First-principles data

| Formula | System | Functional | Specific surface energy [J/m^2] |
|---|---|---|---|
| CNAS (Ca3Al3NbSi2O14) | (20-21) surface | r2SCAN meta-GGA | 1.3 |